Simulation summary

Within r²SCAN+U, 3R-CuAlO2 (temperature: 300) is found to have a Γ_4ph/Γ_total of heat-carrying phonons at room temperature (r2SCAN+U, BTE) of 9.8 % and a mean free path at which the normalized cumulative κph reaches 0.5 at room temperature in r²SCAN+U BTE calculations of 71.6 nm.